First-principles data

Rb(HF)(H2PO4) [Pna21]
functional: r²SCAN+SOC
valence spin splitting: 2 meV
conduction spin splitting: 0.00 meV

NH4SbO2 [P21/c]
functional: r²SCAN+SOC
valence spin splitting: 0.00 meV
valence spin splitting coefficient α: 0.00 eV Å
conduction spin splitting: 0.00 meV
conduction spin splitting coefficient α: 0.00 eV Å

Na2ZrGeO5 [P21/c]
functional: r²SCAN+SOC
valence spin splitting: 0.00 meV
valence spin splitting coefficient α: 0.00 eV Å
conduction spin splitting: 0.00 meV
conduction spin splitting coefficient α: 0.00 eV Å

trigonal KIn(BF4)2 [P-3]
functional: r²SCAN+SOC
valence spin splitting: 0.00 meV
valence spin splitting coefficient α: 0.00 eV Å
conduction spin splitting: 0.00 meV
conduction spin splitting coefficient α: 0.00 eV Å